[r²SCAN] Ti₉O₂N₈ in P-1, No. 2, (001) facet: surface energy = 1.7 J/m²
[r2SCAN+U] Mn2GeO4 in Imma, (001) surface: surface energy = 1.0 J/m²
[r2SCAN+rVV10] TiGeSe₃ in Fddd, No. 70, (101) facet: surface energy = 0.3 J/m²
[r²SCAN] RuCo₉Fe₂ in P-3m1, No. 164, (10-11) facet: surface energy = 2.6 J/m²